compound & symmetry & theory & quasiparticle band gap from QSGW including vertex corrections [eV] & minimum vertical gap E$_g$,dir at the vertex-corrected QSGW level [eV] & lab value \\
\hline
2H-molybdenum(IV) selenide & - & QSGW with the vertex & 1.33 & 1.71 & band gap = 1.09 eV (2H, bulk), smallest direct gap = 1.55 eV (single crystal, 300 K, A exciton transition energy, exciton binding not added, piezoreflectance) \\
InSiSe$_3$ & P$\bar{3}$1m & QSGW with the vertex & 1.93 & 2.54 & - \\